Simulation summary

| Compound | Symmetry | System | Method | Remark | ΔEB(Sn 3d) relative to Sn_Ga (q = +1) [eV] | Initial-state contribution to the Sn 3d core-level shift relative to substitutional Sn on the Ga site in charge state +1 [eV] | Final-state relaxation contribution to the Sn 3d BE shift (reference: Sn on the Ga sublattice at charge +1) [eV] |
|---|---|---|---|---|---|---|---|
| β-Ga2O3 | C2/m | Li on Ga's site next to Sn on Ga's site, charge -1, on the Ga site with 6 O at 1.94 to 2.07 Å, atom: Sn with 6 O at 1.97 to 2.15 Å, part of the defect | r2SCAN ΔSCF | such values missed their lab check, which had only other elements | -0.94 | -0.95 | 0.01 |